Calculated properties

hexagonal diamond Si in P6_3/mmc, no. 194 | DFT (PBEsol) | lowest zone-center optical phonon frequency (negative if imaginary): 93.47 1/cm
intermetallic AgCu2In in F-43m, no. 216 | PET-OMat-S (machine-learned potential) | lowest zone-center optical phonon frequency (negative if imaginary): 104.2 1/cm
silver chromium selenide AgCrSe2 in R3m, no. 160, +1% isotropic strain within the (0001) plane | DFT-LDA | lowest zone-center optical phonon frequency (negative if imaginary): 57.97 1/cm
rutile SnO2 in P4_2/mnm, no. 136, +3% [001] uniaxial strain | DFT-LDA | lowest zone-center optical phonon frequency (negative if imaginary): 109.0 1/cm
barium hafnium tin oxide Ba3HfSn2O9 in P4/mmm, no. 123 | MACE-MPA-0 (machine-learned potential) | lowest zone-center optical phonon frequency (negative if imaginary): 68.07 1/cm
cobalt platinum ruthenium silicide Co2PtRuSi4 in Pm, no. 6 | PET-OMat-S (machine-learned potential) | lowest zone-center optical phonon frequency (negative if imaginary): 111.7 1/cm
CdSiN2 in R3m | PET-OMAD-S (machine-learned potential) | lowest zone-center optical phonon frequency (negative if imaginary): 115.7 1/cm
Bi2P2S3 in R-3m, no. 166 | RPBE | lowest zone-center optical phonon frequency (negative if imaginary): -117.5 1/cm
alpha-CaF2 | DFT (PBE) | lowest zone-center optical phonon frequency (negative if imaginary): 229.7 1/cm
ZrGeO4 in P-4m2 | MACE-MPA-0 (machine-learned potential) | lowest zone-center optical phonon frequency (negative if imaginary): -69.01 1/cm
Sn2SSe in P4/mmm, +1.6% uniaxial strain along [100], other dimensions held | SevenNet-0 (machine-learned potential) | lowest zone-center optical phonon frequency (negative if imaginary): -125.8 1/cm
cubic NaTaO3 in Pm-3m, -3% uniaxial strain along [001] | SevenNet-0+D3(BJ) (machine-learned potential) | lowest zone-center optical phonon frequency (negative if imaginary): -126.5 1/cm
wurtzite GaN in P63mc | PET-MAD-S 1.6+D3(BJ) (machine-learned potential) | lowest zone-center optical phonon frequency (negative if imaginary): 141.9 1/cm
Cd2HgS2Se in Imm2 | PET-OMat-S (machine-learned potential) | lowest zone-center optical phonon frequency (negative if imaginary): 31.09 1/cm
wurtzite InP in P6_3mc, no. 186, +4.5% [11-20]/[1-100] shear strain | DFT (PBE) | lowest zone-center optical phonon frequency (negative if imaginary): 51.84 1/cm
Ru4AsP in P4mm, no. 99 | PET-OMat-S (machine-learned potential) | lowest zone-center optical phonon frequency (negative if imaginary): 104.0 1/cm
tausonite (SrTiO3), +2.4% isotropic strain within the (110) plane | DFT (PBEsol) | lowest zone-center optical phonon frequency (negative if imaginary): -199.5 1/cm
Al2PAs in P3m1, no. 156, +3% isotropic strain within the (0001) plane | DFT (PBE) | lowest zone-center optical phonon frequency (negative if imaginary): 89.46 1/cm
intermetallic PdPtNi2 in P2/m, no. 10 | EAM (force field) | lowest zone-center optical phonon frequency (negative if imaginary): 72.72 1/cm
lanthanum lead hafnium oxide La2PbHfO6 in P4/mmm, no. 123 | MACE-MPA-0 (machine-learned potential) | lowest zone-center optical phonon frequency (negative if imaginary): -244.2 1/cm
hafnium titanium chloride HfTiCl8 in P2, no. 3, -1.5% [001] uniaxial strain | PBE+D3(BJ) | lowest zone-center optical phonon frequency (negative if imaginary): 45.57 1/cm | ε_∞ (isotropic average): 3.566
sodium tantalum niobium oxide Na2TaNbO6 in P4/mmm, no. 123 | DFT (PBEsol) (remark: doubtful) | lowest zone-center optical phonon frequency (negative if imaginary): -152.0 1/cm
Ga4P3As in Amm2, no. 38 | GFN1-xTB (tight binding) | lowest zone-center optical phonon frequency (negative if imaginary): 60.92 1/cm
KNa2Cl3 in Immm | DFT-LDA | lowest zone-center optical phonon frequency (negative if imaginary): 80.95 1/cm
platinum cobalt nickel silicide PtCoNiSi6 in Imm2, no. 44 | PET-OMat-S (machine-learned potential) | lowest zone-center optical phonon frequency (negative if imaginary): 95.07 1/cm
intermetallic Li3In in I4/mmm, no. 139, in the unit cell of Li3Al | DFT (PBEsol) | lowest zone-center optical phonon frequency (negative if imaginary): 160.8 1/cm
tetragonal BaTiO3, +1% [100] uniaxial strain | SevenNet-l3i5 (machine-learned potential) | lowest zone-center optical phonon frequency (negative if imaginary): -203.1 1/cm
Pd3Co3GeSi2 in P-6 | MACE-MPA-0 (machine-learned potential) | lowest zone-center optical phonon frequency (negative if imaginary): 99.30 1/cm
Mg2GeSiO6 in R3 | rigid-ion Morse (force field) | lowest zone-center optical phonon frequency (negative if imaginary): 200.1 1/cm
tantalum niobium carbide TaNb2C3 in I4/mmm, no. 139 | PET-MAD-S 1.6 (machine-learned potential) | lowest zone-center optical phonon frequency (negative if imaginary): -67.22 1/cm
Ag5NS4Cl2 in Amm2, no. 38 | MACE-MPA-0 (machine-learned potential) | lowest zone-center optical phonon frequency (negative if imaginary): 31.74 1/cm
Na3ScF2I4 in I4/mmm, no. 139 | PET-MAD-S 1.6 (machine-learned potential) | lowest zone-center optical phonon frequency (negative if imaginary): -71.94 1/cm